TiSnSe4 (titanium tin selenide) (C2/m), biaxially strained by +2.4% in the (100) plane
functional: rVV10
cell length a: 13.42 Å
cell length b: 3.823 Å
c-axis lattice parameter: 6.939 Å
theoretical density: 5.253 g cm⁻³
average nearest-neighbor distance: 2.654 Å
shortest bond length from Sn to its first coordination sphere: 2.784 Å

TaRh7 (Fm-3m)
functional: PET-MAD-S 1.6 (machine-learned potential)
polycrystalline longitudinal elastic wave velocity vl: 5.671 km/s
speed of sound (shear waves, polycrystal): 3.183 km/s
elastic Debye temperature θD: 436.7 K

BeSe (P4/nmm), +1% uniaxial strain along [100]
functional: PBEsol+D3
computed electronic band gap: 4.00 eV
observed: unstrained BeSe (adamantine, F-43m): band gap 4.3 eV (300 K)

Mo-Pd compound MoPd4 (I4/m)
functional: SevenNet-l3i5 (machine-learned potential)
formation energy from the elements: -0.12 eV/atom

NbMoSe3Te (P3m1)
functional: r2SCAN+D3(BJ)
V/N: 22.4 Å³ per atom

Mg2CdZnSe2S2 (Amm2)
functional: PBEsol
average high-frequency dielectric constant: 5.537
directionally averaged long-wavelength refractive index: 2.353

Ca-Mg-Zn-Al compound CaMgZn2Al (I-4m2)
functional: LDA
formation energy from the elements: -0.19 eV/atom

Sc2RuAgC (scandium ruthenium silver carbide) (P4/mmm)
functional: vdW-DF2
bulk elastic modulus: 114 GPa

La-Ir-In compound LaIrIn3 (I4mm)
functional: PBEsol
frequency of the lowest Γ-point optical mode (negative values denote imaginary frequencies): 36.89 cm-1

Ag2GeTe2Se (Cmc21), on the lattice of Ag2GeTe2S
functional: MACE-MPA-0 (machine-learned potential)
frequency of the lowest Γ-point optical mode (negative values denote imaginary frequencies): 17.74 cm-1

Pb2BiNbO6 (lead bismuth niobium oxide) (R3)
functional: HSE06
computed electronic band gap: 3.08 eV

Cd2Zn2Se3Te (R3m)
functional: Stillinger-Weber (force field)
bulk elastic modulus: 62 GPa